DFT results

AMSET without the carriers' screening of phonons (r2SCAN's bands fitted to HSE06's, with spin-orbit coupling) predicts that In₂Te₂S (space group #160) (temperature: 600, bands: hse06, carriers: holes, doping: 19) has a μp at 600 K from AMSET of 19 cm2/V·s, an AMSET-calculated p-type mobility at 600 K along the axis with the second-highest mobility of 28 cm2/V·s, a fraction of hole scattering due to polar phonons in the pure crystal at 600 K of 76 %, a polar optical phonon scattering rate of holes in the pure crystal at 600 K of 141.6 per ps, a hole drift mobility μ computed using AMSET at a carrier density of 10¹⁹ cm⁻³ and 600 K of 17 cm2/V·s and a hole conductivity σp from AMSET (10¹⁹ holes/cm³, 600 K) of 27 S/cm.